Simulation summary

crystal; case; method; remark; filled Kohn-Sham defect level relative to the conduction band minimum (charge -1) [eV]
one H substituting for O in amorphous In-Ga-Sn oxide (In:Ga:Sn = 4:1:1); site-averaged; HSE06; "a learned potential made the glass; not checked against measurements; leaves out levels buried in the valence band, so may be too shallow; some of its traps are shallow in r2SCAN, and may ionise in a larger cell"; -0.67